Formula & Symmetry & Method & Result \\
\hline
La7Os4C9 & C2/m, no. 12 & DFT-r2SCAN & B0 108 GPa \\
Ba2Zn3GaAl4 & P-4m2, no. 115 & DFT-r2SCAN & principal EFG component Vzz at the Ba site 3.52 ×10²¹ V/m²; quadrupole asymmetry parameter for barium 0.79; Ba quadrupolar coupling magnitude 20.1 MHz; Ba NQR frequency ν_NQR (highest line) 11.0 MHz; principal EFG component Vzz at the Ga site -6.12 ×10²¹ V/m²; quadrupole asymmetry parameter for gallium 0.00 \\
CsRb2AsF6 & P21/c, no. 14 & DFT-r2SCAN & conduction-band effective mass along b 1.7 m0; electron effective mass in a direction tilted 8 degrees from the a axis 2.0 m0; electron effective mass at 8° from the normal to the ab plane 7.2 m0 \\
Mg3HfTi2N6 & C2/m, no. 12 & DFT-HSE06 & calculated bandgap energy 1.51 eV \\